Computed values

crystal, symmetry, theory, result
Ni(SO4)2, R3, r²SCAN+U, magnetization M 0.24 μ_B/atom
Ir₅In₂B₄, Cm, DFT-r2SCAN, interband imaginary permittivity ε″ at 0.5 eV 38; interband imaginary permittivity ε″ at 0.75 eV 24; interband imaginary permittivity ε″ at 1 eV 25; interband imaginary permittivity ε″ at 1.25 eV 20; interband imaginary permittivity ε″ at 1.5 eV 17; interband imaginary permittivity ε″ at 2 eV 17
Ag₂VO₃F, P2₁/c, r²SCAN shifted to the HSE06 gap, "direct absorption edge (α = 1 μm⁻¹) 3.10 eV; theoretical absorption onset energy minus bandgap 0.17 eV; direct absorption edge (α = 10 μm⁻¹) 3.33 eV; coefficient of direct absorption for 589 nm light 0.00 per μm; ideal solar cell efficiency η (thickness L = 0.5 μm, direct absorption) 3.8 %"
CoInGaO4, Imma, r²SCAN+U, average atomic basin volume of cobalt from Bader analysis 9.0 Å3; average atomic basin volume of indium from Bader analysis 10.8 Å3; average atomic basin volume of gallium from Bader analysis 9.2 Å3; average atomic basin volume of oxygen from Bader analysis 12.7 Å3